DD-PBE0 on HSE06 geometries run on zincite (ZnO), complex formed by a Li-on-Zn substitution and a missing Zn atom, charge -1, spin 1, about C1 symmetry, nucleus: Zn with 4 O at 1.94 to 2.00 Å, 5.33 Å from the atom with the most spin finished: ⁶⁷Zn quadrupolar coupling constant CQ = 16.7 MHz, spin-up minus spin-down electron count in the atom's Voronoi cell = 0.005 electrons